Computed values

Task: estimate the PBE result for AlPb₂NbO₆ (space group Pmm2, #25).
Answer: volume per atom 12.7 Å³ per atom

Task: estimate the PBE result for Sm₄CoPd₄As₅ (space group Cmcm, #63) (remark: 4f levels left out).
Answer: theoretical E_CBM − E_VBM over the mesh k-points only (may exceed the true Eg, taken as 0 if below 0.1 eV) 0.00 eV

Task: estimate the PBE+D3(BJ) result for MgZnCu (space group Imma) (+1.2% uniaxial strain along [100]).
Answer: theoretical E_gap 0.00 eV

Q: What does PBE give for Hf₂Ti₃N₅ (space group R3̄m, #166) (-1% isotropic strain within the (0001) plane)?
A: The average DOS within approximately ±0.2 eV of the Fermi level is 0.402 states/eV per atom, the energy difference ΔE with respect to the unstrained lattice is 3.291 meV per atom and the average in-plane normal stress (+ tensile, − compressive) is -4.979 GPa.

Q: What does PET-MAD-S 1.6 (machine-learned potential) give for InGaN₂ (space group R3m, #160)?
A: The volume per atom is 13.5 Å³ per atom.

Q: What does PBE give for Ni₄GeSi (space group P6̄m2, #187) (at 6 GPa)?
A: The relative volume change is -2.939 %.

Task: estimate the PBE result for ZnSiN₂ (zinc silicon nitride) (space group P6̄m2, #187).
Answer: lowest zone-center optical phonon frequency (negative if imaginary) -237.1 cm-1

Q: What does PBE give for GaAl₅P₆ (space group P3m1, #156) (using the GaAl₅As₆ cell parameters)?
A: The lowest zone-center optical phonon frequency (negative if imaginary) is 59.42 cm-1, the ⟨ε∞⟩ is 9.151 and the zero-frequency electronic refractive index (directional average) is 3.025.

Task: estimate the r2SCAN result for Pd3P (space group Pnma) (+0.8% uniaxial strain along [010]).
Answer: theoretical E_gap 0.00 eV
Experimentally, unstrained Pd3P (Fe3C type, oP16, Pnma) has a band gap of 0 eV (a metal, no gap).

Task: estimate the r2SCAN result for In3GaSe4 (space group Cmmm) (on the lattice of In3GaTe4).
Answer: lowest zone-center optical phonon frequency (negative if imaginary) -110.9 cm-1

Q: What does HSE06 give for a nanosheet of GeSe (germanium selenide) (uniaxial strain of +3% parallel to the shortest primitive vector, no Poisson relaxation)?
A: The conduction band minimum below the vacuum level is 3.39 eV.

Q: What does PBE give for MoIrGe₂ (space group P2₁, #4) (-0.8% isotropic strain within the (001) plane)?
A: The average DOS within approximately ±0.2 eV of the Fermi level is 0.629 states/eV per atom.

Q: What does B3LYP give for inverse perovskite Ba₃PbO (-2.4% isotropic strain within the (001) plane)?
A: The theoretical E_gap is 0.56 eV.

Q: What does PBE give for Mo₃RuCN₃ (space group P3m1, #156) (remark: doubtful: it includes the strain energy of another functional's geometry)?
A: The formation energy from the elements is -0.09 eV per atom.

Task: estimate the SCAN result for AlBP₂ (space group R3m, #160).
Answer: theoretical minimum direct band gap 1.564 eV

Task: estimate the PET-OMAD-S (machine-learned potential) result for PdAg₂Cu₃Sn₂ (space group Pm, #6).
Answer: Voigt–Reuss–Hill shear modulus 38.97 GPa, VRH-averaged elastic modulus E 105.1 GPa, polycrystalline Poisson's ratio ν (Hill average) 0.349, polycrystalline longitudinal sound velocity 4.092 km/s, shear sound speed (polycrystalline) 1.973 km/s and Debye temperature ΘD from the average sound velocity 264.5 K